Computed values

MoPd7 in I4/mmm, -2.25% equibiaxial strain in (100), other strain components zero; HSE06; calculated bandgap energy: 0.0 eV
Nb3SnS5Se3 in P3m1, pressure: 1.5 GPa; r²SCAN+rVV10; calculated bandgap energy: 0.0 eV
CaSb2RuO6 in R3; HSE06 (remark: doubtful); calculated bandgap energy: 1.6 eV
AlVCl4I2 in C2/m, in the VCrCl4I2 lattice; HSE06; calculated bandgap energy: 2.2 eV